Calculated properties

Pb3 Si1 Sn1 (#160) was studied in PET-MAD-S 1.6 (machine-learned potential), where its heat of formation equals 0.29 eV per atom.